Simulation summary

Within PBE0@PBE, α-anhydrous magnesium sulfate (-2.25% strain along [010], no Poisson relaxation) is found to have a calculated direct gap Eg,dir of 8.912 eV.